Calculated properties

Q: What does r2SCAN give for an O atom (bonded to 2 In and 1 Ga; 2.26 Å from the defect) at interstitial H (charge +1; as a hydroxyl; nearest metals Ga at 2.5 Å, In at 2.7 Å, In at 2.8 Å, Ga at 3.1 Å and In at 3.1 Å) in a-InGaZnO₄ (remark: not checked against measurements; a learned potential made the glass; without the cell's charged background, about 0.2 eV higher per unit of positive charge; with the core hole its sign may differ)?
A: The O 1s BE shift (initial state only) vs. mean O BE of the defect-free film is 0.12 eV and the initial-state contribution to the O 1s binding energy shift, referenced to the same atom with no defect present is 0.14 eV.